Calculated properties

GGA-PBEsol predicts that ScGaO3 [R32] (remark: doubtful) has a hole eff. mass (directional harmonic avg.) of 1.406 m₀. GGA-PBEsol predicts that Ba2O6SnTi [P4/mmm] (+4.5% uniaxial strain parallel to [110]) has a hole eff. mass (directional harmonic avg.) of 1.119 m₀, an E(ε) − E(0) of 19.84 meV atom⁻¹ and a σ_uniaxial (tensile > 0) of 10.69 GPa. PBE+D4 predicts that GaIn3SSe3 [P3m1] has a hole eff. mass (directional harmonic avg.) of 0.168 m₀. PBE+U gives MgZnO2 [P-6m2] (-2.25% biaxial strain in the (10-10) plane) a hole eff. mass (directional harmonic avg.) of 1.075 m₀, an E(ε) − E(0) of 6.333 meV atom⁻¹ and a ⟨σ∥⟩ (tension positive) of -3.939 GPa. GGA-PBE gives ScZnAlO4 [R3m] (-1.5% biaxial strain in the (0001) plane) a hole eff. mass (directional harmonic avg.) of 1.868 m₀. r²SCAN predicts that CdCsSe3Y [Cmcm] (+3.6% shear, axes [010] and [001]) has a hole eff. mass (directional harmonic avg.) of 0.523 m₀. optB86b-vdW predicts that hafnium silicate (HfSiO4) [R-3m] has a hole eff. mass (directional harmonic avg.) of 0.953 m₀. GFN1-xTB (tight binding) predicts that ordered W0.25Mo0.75S2 [Imm2] (under biaxial strain of +1.6% in the (010) plane) (remark: doubtful: it relaxed to a cell whose proportions differ from the given one's by over 8%) has a hole eff. mass (directional harmonic avg.) of 0.879 m₀, an E(ε) − E(0) of 5.471 meV atom⁻¹ and a ⟨σ∥⟩ (tension positive) of 3.044 GPa. GGA-PBE gives Li2TaNbO6 [P4/m] (remark: doubtful) a hole eff. mass (directional harmonic avg.) of 1.806 m₀. GGA-PBE predicts that potassium fluorotitanate (K2TiF6) [P-3m1] (+1.5% shear, axes [11-20] and [1-100]) (remark: doubtful) has a hole eff. mass (directional harmonic avg.) of 6.883 m₀. GGA-PBE gives β-copper mercury iodide [I-42m] (-1.2% uniaxial strain parallel to [110]) a hole eff. mass (directional harmonic avg.) of 0.437 m₀, an E(ε) − E(0) of 0.488 meV atom⁻¹ and a σ_uniaxial (tensile > 0) of -0.341 GPa. SCAN predicts that Ba2O9PbSn3 [P4/mmm] (remark: doubtful) has a hole eff. mass (directional harmonic avg.) of 1.586 m₀.